Re3Fe2Co3 [Pm]
functional: DFT-HSE06
remark: doubtful: it includes the strain energy of another functional's geometry
formation energy from the elements: 0.3 eV atom⁻¹